DFT results

| compound | case | method | e²qQ/h for ⁶⁹Ga [MHz] | N↑ − N↓ in the atom's Voronoi cell [electrons] |
|---|---|---|---|---|
| GaN (gallium mononitride) | nitrogen-site sulfur paired with a vacancy on the gallium sublattice, charge 0, spin 1, about C1 symmetry, nucleus: Ga with 4 N at 1.93 to 1.97 Å, 1.93 Å from the atom with the most spin | DD-PBE0 on HSE06 geometries | 16.6 | -0.005 |
| β-gallia | gallium-site aluminum paired with gallium-site beryllium, charge 0, spin 1/2, on the Ga site with 4 O at a mean 1.84 Å and the Ga site with 6 O at a mean 2.00 Å, about C1 symmetry, nucleus: Ga with 6 O at 1.94 to 2.09 Å, 4.2 Å from the atom with the most spin | PBEsol on HSE06 geometries | 9.01 | 0.000 |